am-InGaZnO4, O atom (neighbours Ga at 1.86 Å (which has 4 O), Zn at 1.99 Å (4 O), In at 2.14 Å (6 O); 2.71 Å from the defect) at an O vacancy (charge 0; the missing O was bonded to 3 In and 1 Zn; nearest metals In at 1.5 Å, In at 2.0 Å, In at 2.4 Å, Zn at 2.5 Å and Zn at 3.1 Å), 1 eV line broadening, absolute energy scale set by the measured peak of ZnO
functional: r²SCAN with half a core hole
remark: not checked against measurements; a learned potential made the glass
O K-edge XAS peak cross-section (1st of 3 peaks): 1.13 Mb
O K-edge absorption cross section at the 2nd of 3 peaks: 0.81 Mb
oxygen K-edge X-ray absorption cross section at peak 3 of 3: 0.55 Mb

amorphous indium gallium zinc oxide with an atomic ratio of In:Ga:Zn = 4:1:1, O atom (neighbours In at 2.06 Å (which has 5 O), In at 2.07 Å (6 O), In at 2.13 Å (6 O)), sample 1, generated by quenching, no defect introduced, smeared by 1 eV, energy axis anchored to the peak position measured for ZnO
functional: r²SCAN with half a core hole
remark: not checked against measurements; a learned potential made the glass
O K-edge XAS peak cross-section (1st of 3 peaks): 1.05 Mb
O K-edge absorption cross section at the 2nd of 3 peaks: 0.76 Mb
oxygen K-edge X-ray absorption cross section at peak 3 of 3: 0.77 Mb